[DFT (PBEsol)] intermetallic PdCu5 in Cmmm, No. 65, (1 0 0) surface plane, thickness t = 7.3 Å (remark: doubtful): density of states N(E) averaged over approximately EF ± 0.2 eV = 0.371 states/eV per atom
[HSE06 hybrid DFT] intermetallic LaAg2Al2 in I4/mmm, No. 139, (1 0 0) surface plane, thickness t = 9.0 Å: density of states N(E) averaged over approximately EF ± 0.2 eV = 0.556 states/eV per atom
[HSE06 hybrid DFT] barium magnesium antimonide BaMg2Sb2 in C2/c, No. 15, As_Sb, site fraction 1/16 (remark: doubtful: it includes the strain energy of another functional's geometry): substitutional energy = -0.43 eV
[r2SCAN+rVV10] scandium indium gallium nitride Sc3In2GaN6 in Pm, No. 6, Zr_Sc (site 3 of 3), site fraction 1/12: calculated maximum bandgap in the neighbourhood of the Fermi energy = 1.386 eV, calculated gap between the highest occupied and lowest unoccupied levels = 0.000 eV
[HISS] intermetallic Sc3Zr in P-6m2, No. 187, (11-20) surface plane, thickness t = 8.1 Å: vacuum work function = 3.26 eV
[HSE06 hybrid DFT] manganese cobalt boride Mn2Co21B6 in Fm-3m, No. 225, Al_B, site fraction 1/6: density of states N(E) averaged over approximately EF ± 0.4 eV = 0.291 states/eV per atom, spin polarisation near the Fermi level = -27.93 %, total magnetization of the cell = 42.63 Bohr magnetons, highest spin moment of any atom = 3.919 Bohr magnetons
[HSE06 hybrid DFT] TaNbMoP3 in Cm, (010) surface, 4.9 Å film: vacuum work function = 4.37 eV
[MACE-MPA-0 (machine-learned potential)] intermetallic PtNi5 in P4/mmm, No. 123, (1 1 0) surface plane, thickness t = 5.5 Å: specific surface energy = 2.28 J/m²
[r2SCAN+rVV10] silver thiophosphate (Ag3PS4) in Pmn21, No. 31, I_S (site 2 of 3), site fraction 1/16: calculated gap between the highest occupied and lowest unoccupied levels = 0.431 eV
[r2SCAN meta-GGA] barium disilicide (BaSi2) in P6/mmm, No. 191, Cr_Si, site fraction 1/24 (remark: doubtful): substitutional energy = 0.04 eV
[TPSS] ordered In0.5Al0.5As0.5Sb0.5 in R3m, No. 160, Zn_Al, site fraction 1/7 (remark: doubtful: it includes the strain energy of another functional's geometry): substitutional energy = 0.89 eV
[HISS] CdZnS2 in Pmc21, (110) surface, 3.4 Å film: ionization potential = 6.83 eV
[r2SCAN meta-GGA] cadmium tin antimonide CdSnSb2 in I-42d, No. 122, (1 1 0) surface plane, thickness t = 18.4 Å: ionization potential = 4.74 eV
[HSE06 hybrid DFT] Cd2OSe in I-42d, No. 122: cell parameter a = 5.631 Å, cell length c = 10.91 Å, density ρ = 6.141 g/cm³, mean NN distance = 2.323 Å, shortest interatomic distance = 2.214 Å
[PET-OMAD-S (machine-learned potential)] CuAgIn2Sn2Se8 in Imm2: transverse sound velocity vt of the polycrystalline aggregate = 1.775 km/s, elastic Debye temperature θD = 204.5 K
[PBEsol+DMFT] niobium sulfide Nb3S4 in P63/m, No. 176, Br_S (6-fold site), dopant: Br, 12.5%: maximum PM-phase persistent d-shell moment = 0.070 Bohr magnetons, max. instantaneous d moment = 1.643 Bohr magnetons
[HSE06 hybrid DFT] Ba3N2NiO in P4/mmm, No. 123, P_O, site fraction 1/4: calculated maximum bandgap in the neighbourhood of the Fermi energy = 1.302 eV, calculated gap between the highest occupied and lowest unoccupied levels = 0.000 eV, total magnetization of the cell = 7 Bohr magnetons, highest spin moment of any atom = 1.211 Bohr magnetons
[DD-r2SCANH] Ca2AsH in Cmcm, neutral As vacancy, 32-atom cell (remark: doubtful): calculated maximum bandgap in the neighbourhood of the Fermi energy = 0.735 eV
[DFT-LDA] aragonite calcium carbonate in Pnma, No. 62, (0 0 1) surface plane, thickness t = 15.9 Å (remark: doubtful: it includes the strain energy of another functional's geometry): specific surface energy = 0.71 J/m² [experiment: CaCO3 (R-3c): surface energy = 0.23 J/m² (single crystal, solid-vapour)]
[r2SCAN+SOC] TaNbAgS4, neutral Nb vacancy in a sheet, 28-atom cell (remark: doubtful): vacuum work function = 6.17 eV
[PET-MAD-S 1.6 (machine-learned potential)] SrW2O6 in C2/m, (010) surface, 4.4 Å film: specific surface energy = 1.08 J/m²
[DFT (PBEsol)] ordered Ni2Ge0.5Si0.5 in Pmn21, No. 31: formation energy = -0.49 eV per atom
[DFT (PBEsol)] intermetallic SrPtCuGa2 in P4/nmm, No. 129, Zn_Ga (5-fold site), dopant: Zn, 25%: density of states N(E) averaged over approximately EF ± 0.4 eV = 0.455 states/eV per atom
[rev-vdW-DF2] ordered Hf0.25Zr0.25Ti0.5Se2 in C2/m, No. 12, atomically thin sheet, 2-layer stack: vacuum work function = 5.57 eV
[PET-MAD-S 1.6 (machine-learned potential)] Ir5Rh3 in P4/mmm: bulk modulus B = 276 GPa
[DFT (PBEsol)] tantalum niobium carbide Ta4Nb2C5 in C2/m, No. 12: bulk modulus B = 279 GPa
[DFT (PBEsol)] intermetallic Pd5Ag2Bi in C2/m, No. 12, neutral Ag_Pd (next to 4 Ag, 2 Bi and 6 Pd), relative to the pure elements, supercell of 32 atoms: formation energy E_f = 0.35 eV
[DFT-LDA] intermetallic FeBi2 in I4/mcm, No. 140: density of states N(E) averaged over approximately EF ± 0.4 eV = 1.027 states/eV per atom, spin polarisation near the Fermi level = -55.79 %, highest spin moment of any atom = 2.231 Bohr magnetons
[PET-MAD-S 1.6 (machine-learned potential)] ordered GaAs0.6Sb0.4 in I-4m2, No. 119, neutral Ga_As (site 1 of 2), relative to the pure elements, supercell of 30 atoms: formation energy E_f = 1.74 eV
[HSE06 hybrid DFT] SnBiSbTe4 in P2/m (remark: doubtful: it includes the strain energy of another functional's geometry): formation energy = -0.21 eV per atom
[HISS] intermetallic CaPdAu in C2/m, No. 12: density of states N(E) averaged over approximately EF ± 0.4 eV = 0.267 states/eV per atom
[PET-OMat-S (machine-learned potential)] CrMo2Co5 in Cmmm: formation energy = 0.03 eV per atom